[PET-OMAD-S (machine-learned potential)] hexagonal Si5C (P-6m2, No. 187): lowest zone-center optical phonon frequency (negative if imaginary) = 64.27 1/cm
[rVV10] trigonal Sn2SSeTe2 (P3m1, No. 156) (remark: doubtful: it relaxed to a cell whose proportions differ from the given one's by over 8%): lowest zone-center optical phonon frequency (negative if imaginary) = 21.20 1/cm
[PET-OMAD-S (machine-learned potential)] orthorhombic Sn2InPtBa (Imm2, No. 44), (001)-plane biaxial strain: -1.6%: lowest zone-center optical phonon frequency (negative if imaginary) = 48.67 1/cm
[DFT (PBEsol)] monoclinic ScS2 (C2/m, No. 12), lattice parameters set to LuS2 values: lowest zone-center optical phonon frequency (negative if imaginary) = 108.7 1/cm, average ε_∞ = 8.892, static refractive index n(0) averaged over directions = 2.982